First-principles data

[PBE] ZrSiN2O [Cc]: average bond length from Zr to its 5 closest atoms = 2.157 Å